At the HSE06 level, Tl2HgSiTe4 (space group I-42m, No. 121) shows a calculated E_g of 0.88 eV.
At the r2SCAN level, Ruddlesden–Popper NaPrTiO4 (remark: 4f levels left out) shows a calculated E_g of 3.04 eV.
At the r2SCAN level, PrMgZn2 (space group Fm-3m, No. 225) (remark: 4f levels left out) shows a calculated E_g of 0.00 eV.
At the GW (G₀W₀@r2SCAN) level, BaBeSiO4 (space group P63, No. 173) (start: r²SCAN) shows a calculated E_g of 7.47 eV.
According to r2SCAN+rVV10, V2TeSeI2 (space group Imm2, No. 44) has a calculated E_g of 0.26 eV.
According to PBE, Mo2Ni3Si (space group P63/mmc, No. 194) has a calculated E_g of 0.00 eV.
At the HSE06 level, RbLu2AsS2 (space group P-3m1) shows a calculated E_g of 1.26 eV.
According to HSE06, Fr2SnAs2 (space group Ibam, No. 72) has a calculated E_g of 1.29 eV.
According to r2SCAN, PbCdTi2O6 (space group R-3, No. 148) has a calculated E_g of 3.07 eV.
At the HSE06 level, ordered MnSe0.5S0.5 (space group I-42d, No. 122) shows a calculated E_g of 3.21 eV.
At the r2SCAN+rVV10 level, CuZnI3 (space group Cm, No. 8) shows a calculated E_g of 2.08 eV.
At the HSE06 level, Rb2KLuF6 (space group P21/c, No. 14) shows a calculated E_g of 8.26 eV.